Formula & System & Functional & Remark & ε(+2/+1) − E$_{VBM}$, 4H-SiC [eV] & ε(+1/0) − E$_{VBM}$, 4H-SiC [eV] & ε(0/-2) − E$_{VBM}$, 4H-SiC [eV] \\
\hline
missing C atom near the SiO$_{2}$/4H-SiC(11$\bar{2}$0) interface & distance to interface 1: 6.9 Å, within 4H-SiC, site coordination: 4 Si & r2SCAN & one site in one model; the same calculation in HSE06 missed its lab check & 1.14 & 1.34 & 2.33 \\